Simulation summary

| compound | space group | case | method | remark | result |
|---|---|---|---|---|---|
| Zr3Co2PdAl3 | P31m | neutral Pd-on-Zr antisite, 27-atom cell, from the pure elements | SevenNet-l3i5 (machine-learned potential) | doubtful: it relaxed to a cell whose proportions differ from the given one's by over 8% | E_f 0.36 eV |
| WNb2TaP4 | Pmm2 | - | r2SCAN | - | lattice constant a 3.301 Å; lattice parameter b 3.320 Å; lattice constant c 11.30 Å |
| W6V5Ta | Immm | (001) surface plane, 13.0 Å slab | PBEsol | - | DOS near EF (about ±0.2 eV) 0.873 states/eV per atom |
| AlCu2Ti | Fm-3m | Zr-on-Ti substitution, on 1 of 8 sublattice sites | PBEsol | - | substitution energy -0.14 eV |